DFT results

crystal, symmetry, method, remark, formation energy from the elements [eV atom⁻¹]
Mo₂VS₃Se₃, Cm, SCAN+rVV10, doubtful: it includes the strain energy of another functional's geometry, -0.85